Q: What does HSE06 on r2SCAN geometries give for an In atom (bonded to 6 O at 2.12 to 2.23 Å) in a-InGaZnO (In:Ga:Zn = 3:2:1) (pristine, quenched model 4) (remark: such values missed their lab check, which had only other elements; a learned potential made the glass)?
A: The ¹¹⁵In NMR quadrupolar coupling parameter C_Q is 162 MHz.

Task: estimate the LAK on r2SCAN geometries result for an In atom (bonded to 5 O; 3.51 Å from the defect) at an O vacancy holding one H (charge -1; as H on metal; the missing O was bonded to 2 In and 1 Ga; nearest metals In at 1.9 Å, In at 1.9 Å, Ga at 1.9 Å, In at 3.3 Å and Ga at 3.5 Å) in amorphous oxide of In and Ga in the atomic ratio 1:2 (remark: such values missed their lab check, which had only other elements; a learned potential made the glass; metals trap two of the electrons, and in HSE06 such forms are almost never as stable as charge +1).
Answer: ¹¹⁵In NMR quadrupolar coupling parameter C_Q -64 MHz

Task: estimate the LAK on r2SCAN geometries result for an In atom (bonded to 5 O; 3.49 Å from the defect) at an O vacancy with one H 2.8 Å away (charge -1; as H on metal; the missing O was bonded to 2 In and 1 Zn; the metals nearest to the vacant site are In at 1.8 Å, Zn at 1.9 Å, In at 2.5 Å, Zn at 2.7 Å and In at 3.6 Å) in amorphous oxide of In and Zn in the atomic ratio 5:1 (remark: such values missed their lab check, which had only other elements; a learned potential made the glass; it may ionize in a larger cell; metals trap two of the electrons, and in HSE06 such forms are almost never as stable as charge +1).
Answer: ¹¹⁵In NMR quadrupolar coupling parameter C_Q -128 MHz

Q: What does DFT (r2SCAN) give for an In atom (bonded to 6 O; 3.75 Å from the defect) at an O vacancy holding one H (charge +1; as H on metal; the missing O was bonded to 4 In; nearest metals In at 2.0 Å, In at 2.2 Å, In at 2.4 Å, In at 2.6 Å and In at 3.3 Å) in amorphous In-Ga oxide (In:Ga = 3:1) (remark: such values missed their lab check, which had only other elements; a learned potential made the glass)?
A: The ¹¹⁵In NMR quadrupolar coupling parameter C_Q is 180 MHz and the η_Q is 0.57.

Q: What does DFT (r2SCAN) give for an In atom (bonded to 5 O and 1 H; to 6 O without the defect; 1.97 Å from the defect) at an O vacancy holding one H (charge +1; as H on metal; the missing O was bonded to 3 In and 1 Ga; nearest metals Ga at 1.9 Å, In at 2.2 Å, In at 2.3 Å, In at 2.7 Å and Zn at 3.0 Å) in a-InGaZnO (In:Ga:Zn = 3:1:2) (remark: such values missed their lab check, which had only other elements; a learned potential made the glass)?
A: The ¹¹⁵In NMR quadrupolar coupling parameter C_Q is 218 MHz and the η_Q is 0.28.

Q: What does LAK on r2SCAN geometries give for an In atom (bonded to 5 O; 3.44 Å from the defect) at interstitial H (charge -1; as a hydroxyl; nearest metals Ga at 2.3 Å, Ga at 2.5 Å, In at 2.5 Å, In at 3.2 Å and In at 3.2 Å) in amorphous oxide of In and Ga in the atomic ratio 1:1 (remark: such values missed their lab check, which had only other elements; a learned potential made the glass; metals trap two of the electrons, and in HSE06 such forms are almost never as stable as charge +1; includes a lasting rearrangement of the glass)?
A: The ¹¹⁵In NMR quadrupolar coupling parameter C_Q is 197 MHz.

Q: What does LAK on r2SCAN geometries give for an In atom (bonded to 6 O; 3.73 Å from the defect) at an O vacancy holding one H (charge -1; as H on metal; the missing O was bonded to 1 In, 1 Ga and 2 Zn; nearest metals Ga at 1.7 Å, Zn at 1.9 Å, In at 2.1 Å, Zn at 2.2 Å and Zn at 3.4 Å) in amorphous InGaZnO4 generated with a cooling rate of 270 K/ps (remark: such values missed their lab check, which had only other elements; a learned potential made the glass; metals trap two of the electrons, and in HSE06 such forms are almost never as stable as charge +1)?
A: The ¹¹⁵In NMR quadrupolar coupling parameter C_Q is -120 MHz.

Task: estimate the LAK on r2SCAN geometries result for an In atom (bonded to 6 O; 2.66 Å from the defect) at interstitial H (charge +1; as a hydroxyl; nearest metals Zn at 2.4 Å, Zn at 2.4 Å, In at 2.5 Å, In at 2.6 Å and In at 2.7 Å) in amorphous In-Ga-Zn oxide (In:Ga:Zn = 2:1:3) (remark: such values missed their lab check, which had only other elements; a learned potential made the glass).
Answer: ¹¹⁵In NMR quadrupolar coupling parameter C_Q -148 MHz

Task: estimate the LAK on r2SCAN geometries result for an In atom (bonded to 4 O and 1 H; to 6 O without the defect; 2.02 Å from the defect) at an O vacancy holding one H (charge -1; as H on metal; the missing O was bonded to 4 In; nearest metals In at 1.8 Å, In at 2.1 Å, In at 2.5 Å, In at 2.5 Å and Ga at 3.4 Å) in a-InGaZnO (In:Ga:Zn = 4:1:1) (remark: such values missed their lab check, which had only other elements; a learned potential made the glass; it may ionize in a larger cell; metals trap two of the electrons, and in HSE06 such forms are almost never as stable as charge +1; the sign means little, as η is near 1).
Answer: ¹¹⁵In NMR quadrupolar coupling parameter C_Q -126 MHz

Task: estimate the DFT (r2SCAN) result for an In atom (bonded to 4 O; to 5 O without the defect; 2.14 Å from the defect) at an O vacancy (charge +2; the missing O was bonded to 4 In; nearest metals In at 2.1 Å, In at 2.4 Å, In at 2.4 Å, In at 2.7 Å and In at 3.6 Å) in a-InGaZnO (In:Ga:Zn = 10:1:1) (remark: such values missed their lab check, which had only other elements; a learned potential made the glass).
Answer: ¹¹⁵In NMR quadrupolar coupling parameter C_Q 359 MHz and η_Q 0.64

Q: What does DFT (r2SCAN) give for an In atom (bonded to 4 O; to 5 O without the defect; 2.43 Å from the defect) at an O vacancy (charge +2; the missing O was bonded to 3 In; nearest metals In at 2.3 Å, In at 2.4 Å, In at 3.3 Å, In at 3.4 Å and In at 4.0 Å) in amorphous In2O3 (remark: such values missed their lab check, which had only other elements; a learned potential made the glass; includes a lasting rearrangement of the glass)?
A: The ¹¹⁵In NMR quadrupolar coupling parameter C_Q is 129 MHz and the η_Q is 0.24.

Task: estimate the HSE06 on r2SCAN geometries result for an In atom (neighbours O at 2.09, 2.26, 2.27, 2.29, 2.31 and 2.34 Å; nearest metal Ga at 3.08 Å; 3.84 Å from the defect) at an O vacancy (charge +2; the missing O was bonded to 2 In and 1 Ga; nearest metals Ga at 1.8 Å, In at 2.0 Å, In at 2.5 Å, In at 3.4 Å and Zn at 3.5 Å) in a-InGaZnO (In:Ga:Zn = 3:1:1) (remark: such values missed their lab check, which had only other elements; a learned potential made the glass; includes a lasting rearrangement of the glass; the sign means little, as η is near 1).
Answer: ¹¹⁵In NMR quadrupolar coupling parameter C_Q 178 MHz and η_Q 0.89

Task: estimate the LAK on r2SCAN geometries result for an In atom (bonded to 5 O; 3.50 Å from the defect) at interstitial H (charge -1; as a hydroxyl; nearest metals Ga at 2.5 Å, In at 2.7 Å, In at 2.8 Å, In at 3.0 Å and In at 3.1 Å) in amorphous oxide of In and Ga in the atomic ratio 2:1 (remark: such values missed their lab check, which had only other elements; a learned potential made the glass; it may ionize in a larger cell; metals trap two of the electrons, and in HSE06 such forms are almost never as stable as charge +1; includes a lasting rearrangement of the glass).
Answer: ¹¹⁵In NMR quadrupolar coupling parameter C_Q -244 MHz

Q: What does LAK on r2SCAN geometries give for an In atom (bonded to 5 O and 1 H; to 6 O without the defect; 2.02 Å from the defect) at interstitial H (charge -1; as H on metal; nearest metals Zn at 1.8 Å, In at 2.0 Å, In at 2.1 Å, Zn at 2.9 Å and Zn at 2.9 Å) in amorphous oxide of In and Zn in the atomic ratio 1:2 (remark: such values missed their lab check, which had only other elements; a learned potential made the glass; usually not the lowest form at this charge; includes a lasting rearrangement of the glass)?
A: The ¹¹⁵In NMR quadrupolar coupling parameter C_Q is -181 MHz.

Q: What does DFT (r2SCAN) give for an In atom (bonded to 6 O at 2.12 to 2.33 Å) in amorphous In-Ga-Zn oxide (In:Ga:Zn = 2:1:2) (defect-free, quenched sample 5) (remark: such values missed their lab check, which had only other elements; a learned potential made the glass)?
A: The ¹¹⁵In NMR quadrupolar coupling parameter C_Q is -200 MHz and the η_Q is 0.47.

Q: What does HSE06 on r2SCAN geometries give for an In atom (bonded to 6 O; 3.34 Å from the defect) at an O vacancy (charge +2; the missing O was bonded to 1 In and 3 Zn; nearest metals Zn at 1.9 Å, Zn at 2.3 Å, Zn at 2.4 Å, In at 2.5 Å and In at 3.3 Å) in amorphous oxide of In and Zn in the atomic ratio 2:1 (remark: such values missed their lab check, which had only other elements; a learned potential made the glass)?
A: The ¹¹⁵In NMR quadrupolar coupling parameter C_Q is 139 MHz.